First-principles data

Formula; Space group; Case; Theory; EA [eV]; observed
MgSe2; Pnnm, #58; (001) facet, top layer MgSe2, then MgSe2, from the bulk band edges; r2SCAN meta-GGA; 4.03; -
B7Mg; Imma, #74; (110) facet, top layer a half-occupied layer of B, then B, from the bulk band edges; r2SCAN meta-GGA; 3.42; -
B3S10Tl3; P-1, #2; (101) facet, top layer Tl, then 2 Tl, from the bulk band edges; HSE06 hybrid DFT; 2.74; -
anti-Ruddlesden-Popper OP2Sr4; -; (101) facet, top layer SrO, then Sr, from the bulk band edges; HSE06 hybrid DFT; 0.68; -
Sb2Se3; Fdd2; (100) surface, ending in Sb over Se, from the bulk band edges; r2SCAN+rVV10; 4.12; Sb2Se3 (Pnma): electron affinity 4.15 eV
AlInN2; I-42d, #122; (110) facet, top layer N, then InAl, from the bulk band edges; HSE06 hybrid DFT; 3.74; -
Sr2Ta2O7; Cmcm; (110) surface, ending in SrO over O, from the bulk band edges; HSE06 hybrid DFT; 1.75; -
F6MgSnZn; P312, #149; (10-10) facet, top layer a half-occupied layer of SnF2, then Zn, from the bulk band edges; HSE06 hybrid DFT; 1.82; -
K2SnCl4·H2O; Pnma, #62; (011) facet, top layer K, then ClH, from the bulk band edges; r2SCAN meta-GGA; 1.63; -
Ga2P4Sr3; C2/c, #15; (101) facet, top layer Ga, then P, from the bulk band edges; HSE06 hybrid DFT; 2.09; -
Cu2HgS3SiTe; Cm, #8; (110) facet, top layer a half-occupied layer of Hg, then S, from the bulk band edges; HSE06 hybrid DFT; 4.34; -
LaCuMgS3; P21/m; (101) surface, ending in S over Mg, from the bulk band edges; HSE06 hybrid DFT; 4.04; -
tetragonal F2HK; -; (100) facet, top layer F, then KH, from the bulk band edges; HSE06 hybrid DFT; 0.43; -
O3Sr2Zn; Pnma, #62; (100) facet, top layer Sr, then O, from the bulk band edges; HSE06 hybrid DFT; 0.55; -
Föppl-structure Li2O2; -; (0001) facet, top layer a half-occupied layer of Li, then O, from the bulk band edges; r2SCAN meta-GGA; 0.34; -
GaIrS; Pmn21, #31; (011) facet, top layer a half-occupied layer of Ga, then S, from the bulk band edges; HSE06 hybrid DFT; 3.68; -